First-principles data

Crystal & Space group & Case & Theory & γ$_{surf}$ [J m-2] \\
\hline
chalcopyrite AgInS2 & I-42d & (102) surface & r2SCAN+rVV10 & 0.6 \\